First-principles data

Task: estimate the r²SCAN+U result for Lu2V2O7 (space group P1) (remark: without LO-TO splitting).
Answer: highest optical phonon frequency at Γ 850 cm-1

Task: estimate the r²SCAN result for CuIn3P2S2 (space group P-4m2) (remark: without LO-TO splitting).
Answer: highest optical phonon frequency at Γ 342 cm-1